DFT results

MgZr₂SiSb₂ (P-4m2, No. 115) by r²SCAN => heat of formation -0.4 eV atom⁻¹
Fe₃GaO₆ (Pna2₁, No. 33) by r2SCAN+U => ρ_calc 5.22 g cm⁻³, formation energy ΔEcp relative to the most competing phases 15 meV atom⁻¹